Compound & Space group & Theory & Result \\
\hline
SrCaTiNbO6 & F-43m & r2SCAN+U & free-carrier plasma frequency 3.56 eV; √⟨v_F²⟩ 5.24 ×10⁵ m/s; interconnect figure of merit ρλ 20.3 ×10⁻¹⁶ Ω m²; spin polarization P of the electric current 16 % \\
tungsten arsenide WAs$_{2}$ & C2/m, No. 12 & r2SCAN meta-GGA & free-carrier plasma frequency 3.08 eV; √⟨v_F²⟩ 4.28 ×10⁵ m/s; interconnect figure of merit ρλ 23.7 ×10⁻¹⁶ Ω m²; lowest plasma frequency ω$_{p}$ 2.21 eV; highest plasma frequency ω$_{p}$ in any direction 4.12 eV; product of resistivity and electron mean free path along the most favourable axis 14.7 ×10⁻¹⁶ Ω m² \\
calcium copper zinc silicide Ca$_{2}$CuZn$_{4}$Si$_{3}$ & P$\bar{4}$m2, No. 115 & r2SCAN meta-GGA & free-carrier plasma frequency 4.54 eV; √⟨v_F²⟩ 7.39 ×10⁵ m/s; interconnect figure of merit ρλ 18.8 ×10⁻¹⁶ Ω m²; lowest plasma frequency ω$_{p}$ 2.67 eV; highest plasma frequency ω$_{p}$ in any direction 5.23 eV; product of resistivity and electron mean free path along the most favourable axis 14.4 ×10⁻¹⁶ Ω m² \\
intermetallic VNi$_{2}$Al$_{5}$ & I4/mmm, No. 139 & r2SCAN meta-GGA & free-carrier plasma frequency 3.81 eV; √⟨v_F²⟩ 4.53 ×10⁵ m/s; interconnect figure of merit ρλ 16.4 ×10⁻¹⁶ Ω m²; lowest plasma frequency ω$_{p}$ 2.82 eV; highest plasma frequency ω$_{p}$ in any direction 4.21 eV; product of resistivity and electron mean free path along the most favourable axis 13.7 ×10⁻¹⁶ Ω m² \\